Simulation summary

- hydrogen in-diffusion at Rh(111), 6 H adatoms per cell (10.6 per nm²), the least tightly bound one going from its lowest-energy absorbed state up to 2.15 Å deep to the lowest-energy one 2.15–4.3 Å deep, the rest staying on the surface: BEEF-vdW on rescaled rev-vdW-DF2 geometries (remark: not checked against measurements) overall classical barrier height (ZPE excluded) 0.49 eV
- zincblende Si0.5Ge0.5, diffusion of interstitial Hf, an ordered alloy, path: the lowest for long-range travel, charge +1: HSE06 (remark: a change of spin could lower the barrier; not checked against measurements) lowest eigenvalue of the saddle-point elastic dipole tensor relative to the orientation-averaged ground state (positive for lattice expansion) 1.6 eV, intermediate principal component of the activation elastic dipole, saddle point minus orientation-averaged ground state (positive if it expands the crystal) 8.8 eV, highest principal value of the activation elastic dipole tensor (saddle point minus orientation-averaged ground state, positive for expansion) 8.8 eV
- electron-induced loss of a singly charged bromine cation from gas-phase MnBr(CO)2 leaving neutral Mn(CO)2 and 2 free electrons: r2SCAN-D4//ωB97X-D3(BJ) (remark: not checked against measurements) thermochemical threshold at 0 K 15.07 eV
- layered hexagonal (held flat) AlN with Zn on 16.7% of the cation sites and Zr on 16.7% of the cation sites, stress-free, one quasi-random Al32Zn8Zr8N48 cell: PBEsol (remark: not checked against measurements) E − E_wz 133.6 meV per formula unit
- wurtzite AlN doped with 8.33% In on the cation sites, (0001) film, equibiaxial strain -1%, one SQS realization, cell contents Al44In4N48: PBEsol (remark: not checked against measurements) a-axis length 3.115 Å, lattice constant c 5.078 Å
- amorphous In-Ga-Zn oxide (In:Ga:Zn = 4:2:3), defect-free, quenched sample 1: LAK ΔSCF on r2SCAN geometries (remark: such values missed their lab check; a learned potential made the glass) avg. O 1s − In 3d BE separation shift (sample minus In2O3 crystal) -0.04 eV, change in the mean core-level separation E_b(O 1s) − E_b(Ga 2p) compared with the β-Ga2O3 crystal -0.35 eV, avg. O 1s − Zn 2p BE separation shift (sample minus ZnO crystal) -0.25 eV
- Ga interstitial in hydrogenated amorphous silicon carbonitride (a-SiCN:H, 39 at.% H), defect charge 0, energetically preferred site of each cell, arithmetic mean over cells: r2SCAN (remark: not checked against measurements; the glass is a bond-switching model; the glass settled further in some cells) solution energy referenced to bulk Ga 1.57 eV, solution energy with a gas-phase Ga atom as reference -1.27 eV
- one N atom replacing one O atom in amorphous In-Ga-Zn oxide (In:Ga:Zn atomic ratio 2:1:3), averaged over sites: HSE06 (relaxed in HSE06) (remark: a learned potential made the glass; not checked against measurements, and a related check on crystals missed; the RPA puts such levels lower in energy) (+1/−1) thermodynamic transition level below the conduction band edge 0.62 eV